Calculated properties

[harmonic transition-state theory on rev-vdW-DF2] HCOOH* decomposition into HCO* and OH* on the Rh(111) surface carrying 1.3 acac groups per nm², 1.57 nm² cell, acac: acetylacetonate (remark: this method missed its lab check on clean surfaces' barriers; the barrier may be too high, as the path starts above the reactants' lowest state; any barrier to entering the layer is left out): log10(reaction probability per collision from the gas) at 300 °C, site blocking by the layer ignored = -2.2
[r2SCAN+rVV10 on rescaled r2SCAN geometries] Ta5N6 [P63/mcm], F trapped at a vacancy of N, F next to 4 Ta and 4 N (remark: not checked against measurements; the real crystal is probably full of vacancies, unlike this ideal one): interstitial F–vacancy binding energy without zero-point correction (positive = attractive) = 2.71 eV, F–vacancy binding energy (relative to interstitial F, positive for attraction, with r2SCAN ZPE correction) = 2.73 eV